Computed values

optB88-vdW//rev-vdW-DF2 predicts that O2(ads) on Ru(0001) precovered with cyclopentadienyl (Cp) groups at 1.9 per nm² (1.59 nm² surface supercell) (remark: the same calculation in rev-vdW-DF2 missed its lab check on clean surfaces; an adsorbed state may be short-lived) has an adsorption energy (negative values indicate binding) of -2.45 eV.
B3LYP-D4/C-PCM with no outer waters gives N2H4(aq) (singlet; ligand, in any protonation state: hydrazine) a N–H bond length for the most positively charged H of 1.021 Å and a ZPE of 139.0 kJ/mol.
ωB97M-V//r²SCAN+rVV10 gives NF3 adsorbate on a clean TiO2(101) substrate (anatase phase) (coverage 0.86 per nm², reacted: split into NO (with O from the surface, unbound) and 3 × F (on Ti), 3 F-N bonds opened) (remark: not checked against measurements; other products may be lower) a reaction energy for chemisorption from the gas, with reaction at the surface (negative = exothermic) of -4.71 eV.
HSE06 gives a silicon vacancy defect (v_{Si}) in 4H-silicon carbide (cubic-like Si lattice site (k), N↑ − N↓ = 3 at charge -1 and 2 at charge -2 (moments in μB), local-minimum but not lowest-energy structure at charge -1) a mass-weighted displacement ΔQ between charge states -1 and -2 of 0.72 amu^½ Å and a ΔR_max between charge states -1 and -2 of 0.05 Å.